DFT results

Within GGA-PBEsol, MnNi₃Al₂ (space group P4/mmm) is found to have an incompressibility of 171 GPa.
Within SevenNet-0 (machine-learned potential), Au₃Bi₂ (space group P3̄m1) is found to have a mean atomic volume of 25.0 Å^3/atom.
Sn2NCl (space group R-3m) was studied in GGA-PBE, where its ρ equals 5.697 g/cm3, its mean nearest-neighbour (NN) spacing equals 2.657 Å, its a-axis length equals 3.606 Å, its cell length c equals 22.27 Å and its mean distance between the tin site and the 3 closest atoms equals 2.503 Å.
Within r²SCAN, Pt₃NiGeSi₃ (space group Pm) (at 16 GPa) is found to have a mean density of states in a window of roughly ±0.2 eV centred on EF of 0.225 states/eV per atom.